- isolated slab with 8 metal-atom layers built from bulk Fm-3m ZrO2 in the (110) orientation, with 3 H2O taken up on each face per 36 Å² cell: r²SCAN+rVV10 (remark: not checked against measurements; the film left that phase as it relaxed, and what it became depends on the search) mean bond length of OH bound to 3 cations (at the surface) 2.31 Å, mean Bader charge of OH bound to 3 cations (at the surface) -0.71 e, mean Bader charge of H2O bound to no cations (at the surface) 0.00 e